Calculated properties

Within r2SCAN+U, the (100) facet of melilite-type Sr₂MnSi₂O₇ (O termination above Sr) is found to have a moment within spheres of topmost atoms (Mn) of 3.84 μB. The (011) facet of YCo₃P₂ in Pmmn (CoP termination above Co) was studied in DFT (r2SCAN), where its moment within spheres of topmost atoms (Co) equals 1.44 μB. Within r2SCAN+U, the (101) facet of Nd₄Ni₃O₈ in I4/mmm (half a layer of O termination above Nd, O, Nd, O and NiO) (remark: 4f moments left out) is found to have a moment within spheres of topmost atoms (Ni) of 1.31 μB. Within r2SCAN+rVV10, the (201) facet of C₁₆H₁₂CoN₆S₂ in C2/c (H termination above S (out of C₂HNS), H (out of C₂HNS), C (out of CH), C₂H, H (out of CHN), half a layer of H₂N₂, CN (out of CHN), C, H (out of CH), C, H, C₂NS (out of C₂HNS), Co, C₂HN (out of C₂HNS) and C) is found to have a moment within spheres of topmost atoms (Co) of 2.43 μB. The (101) facet of FeIn₃Ti₂O₁₀ in P2₁ (O termination above O and TiO₂) was studied in r2SCAN+U, where its moment within spheres of topmost atoms (Fe) equals 3.79 μB. Within DFT (r2SCAN), the (010) facet of TaCo₂B in P2₁/c (2 Co termination above TaB) is found to have a moment within spheres of topmost atoms (Co) of 1.43 μB. Within r2SCAN+U, the (010) facet of johannsenite (CaMnSi₂O₆) (2 O termination above Ca) is found to have a moment within spheres of topmost atoms (Mn) of 4.01 μB. Within r2SCAN+U, the (112̄0) facet of rhombohedral BiFeO₃ (O termination above O and O) is found to have a moment within spheres of topmost atoms (Fe) of 3.73 μB. The (111) facet of tetragonal MnCuAs (As termination above Mn) was studied in DFT (r2SCAN), where its moment within spheres of topmost atoms (Mn) equals 4.10 μB. Within r2SCAN+U, the (001) facet of LiCeP₄O₁₂ in C2/c (O (out of PO₂) termination above O, PO (out of PO₂) and PO) is found to have a moment within spheres of topmost atoms (Ce) of 0.94 μB. The (100) facet of CsCl-type ThBi (half a layer of Bi termination above Th) was studied in r2SCAN+rVV10, where its moment within spheres of topmost atoms (Th) equals 0.38 μB. The (001) facet of CoV₂Se₄ in C2/m (Se termination above half a layer of Co and V) was studied in DFT (r2SCAN), where its moment within spheres of topmost atoms (Co) equals 2.20 μB and its moment within spheres of topmost atoms (V) equals 1.61 μB. The (001) facet of samsonite (Ag₄MnSb₂S₆) (S termination above Sb) was studied in DFT (r2SCAN), where its moment within spheres of topmost atoms (Mn) equals 4.24 μB. Within DFT (r2SCAN), the (11-20) surface of CuCrSe2 in R3m (ending in CuCrSe2 over CuCrSe2) is found to have a moment within spheres of topmost atoms (Cr) of 3.04 μB. Within DFT (r2SCAN), the (0001) surface of NiPtIrO6 in P-31c (ending in half a plane of Ni over 3 O) is found to have a moment within spheres of topmost atoms (Ni) of 1.41 μB and a moment within spheres of topmost atoms (Ir) of 0.84 μB. The (0001) facet of CsFe₃(SeO₃)₂F₆ in P3̄m1 (half a layer of Cs termination above 3 O) was studied in r2SCAN+U, where its moment within spheres of topmost atoms (Fe) equals 4.00 μB. The (001) facet of MnFeGe in Pmmn (Mn termination above Ge) was studied in DFT (r2SCAN), where its moment within spheres of topmost atoms (Mn) equals 3.73 μB and its moment within spheres of topmost atoms (Fe) equals 2.58 μB. The (110) facet of spinel FeSc₂S₄ (half a layer of ScS₂ termination above FeScS₂) was studied in DFT (r2SCAN), where its moment within spheres of topmost atoms (Fe) equals 3.43 μB. Within DFT (r2SCAN), the (010) surface of Co7Al12 in P-1 (ending in half a plane of CoAl2 over CoAl) is found to have a moment within spheres of topmost atoms (Co) of 1.00 μB. Within DFT (r2SCAN), the (010) facet of CeNiGe₂ in Cmcm (Ge termination above Ce) is found to have a moment within spheres of topmost atoms (Ce) of 0.89 μB. The (001) facet of Mn₂Si(P₂O₇)₂ in C2/c (O termination above O and P) was studied in r2SCAN+U, where its moment within spheres of topmost atoms (Mn) equals 4.14 μB. Within DFT (r2SCAN), the (001) facet of Ag₂FeF₆ in C2/m (half a layer of Ag termination above 3 F) is found to have a moment within spheres of topmost atoms (Fe) of 3.79 μB. Within DFT (r2SCAN), the (101) facet of FeNiRh₄Al₂ in P4/mmm (half a layer of FeNi termination above 2 Rh) is found to have a moment within spheres of topmost atoms (Ni) of 1.08 μB, a moment within spheres of topmost atoms (Fe) of 3.39 μB and a moment within spheres of topmost atoms (Rh) of 0.49 μB. The (001) facet of NbCoP in Pnma (Nb termination above P) was studied in DFT (r2SCAN), where its moment within spheres of topmost atoms (Co) equals 0.94 μB.